Simulation summary

Ta3Pt4C in R-3 was studied in r2SCAN, where its mass density equals 18.44 g/cm^3, its energy relative to competing phases equals 326 meV atom⁻¹, its E_coh per atom equals 7.23 eV atom⁻¹ and its electronic DOS g(E_F) equals 0.72 per eV per atom.

AgSc2O2(PO4) in P4_2/mcm was studied in r2SCAN+rVV10, where its mass density equals 4.53 g/cm^3, its energy relative to competing phases equals 228 meV atom⁻¹ and its E_coh per atom equals 5.94 eV atom⁻¹.

Within r2SCAN, PdGa in Pm-3m is found to have a theoretical band gap of 0.0 eV.

CoRuO3 in Pmn21 was studied in r2SCAN+U, where its formation energy from the elements equals -1.2 eV atom⁻¹.

K5Sr4Ta5Tc4O27 in P4/mmm was studied in r2SCAN, where its shear modulus of elasticity equals 112 GPa and its Young's modulus equals 280 GPa.

Within r2SCAN, Na2CdZnBr4(301) surface in I-42m (remark: perhaps lowered by a distortion) is found to have an E_surf of 0.1 J m-2.

Within r2SCAN, Y2Rh3Si5 in C2/c is found to have a formation energy from the elements of -1.0 eV atom⁻¹.

TiGe5 in P2_1/m was studied in r2SCAN, where its average volume per atom equals 20 Å^3/atom.

Within r2SCAN, Ir2FeAl in Fm-3m is found to have a mass density of 14.34 g/cm^3, an energy relative to competing phases of 20 meV atom⁻¹, an E_coh per atom of 6.24 eV atom⁻¹ and an electronic DOS g(E_F) of 0.50 per eV per atom.

Mg2Sc2Se5 in P-3m1 was studied in r2SCAN+rVV10, where its mass density equals 4.27 g/cm^3, its energy relative to competing phases equals 152 meV atom⁻¹ and its E_coh per atom equals 4.44 eV atom⁻¹.

Within r2SCAN+U, CeICl in P6_3mc is found to have a B_0 of 13 GPa.

Within r2SCAN, FeRuSi in Cmcm is found to have a formation energy from the elements of -0.3 eV atom⁻¹.